DFT results

[RuF2(OH)2(H2O)2]− in water, S = 1/2 state in an octahedral environment by ωB97M-V/SMD//B3LYP-D4 with no outer waters => HOMO level -8.167 eV, LUMO energy (may be a diffuse state) 0.775 eV, continuum solvation energy -397.8 kJ mol⁻¹, total dipole moment (COM origin) 0.03 D
r-TiO2 (rutile phase), (100) film at +2% biaxial strain, space group Pnn2 by r2SCAN+rVV10 (remark: not checked against measurements) => strain energy E_strain relative to the zero-stress cell 26.3 meV per formula unit, average in-plane stress (tensile positive) 6.4 GPa
Mg + Ga system (two neutral atoms in free space), zero of energy at infinitely separated atoms, lowest electronic state obtained by scalar-relativistic CCSD(T) (remark: not checked against measurements) => potential energy of interaction with the atoms 1.1 Å apart 39.85 eV, potential energy of interaction with the atoms 1.2 Å apart 27.34 eV, potential energy of interaction with the atoms 1.3 Å apart 19.32 eV, potential energy of interaction with the atoms 1.4 Å apart 13.92 eV, potential energy of interaction with the atoms 1.5 Å apart 10.14 eV, potential energy of interaction with the atoms 1.6 Å apart 7.414 eV
bare TiN(100) surface, surface Ti atom (bonded to 5 N, and to N of the adsorbate; level with the adsorbate-free surface's top heavy atom; one of 3 alike) beside intact adsorbed Ta(NMe2)5, adsorption density 0.86 nm⁻² by r2SCAN+rVV10 => minimum bond distance r_min(Ti–N) 2.11 Å, distance from Ti to its farthest bonded N neighbor 2.16 Å, length of the Ti-N bond to the adsorbed species 2.28 Å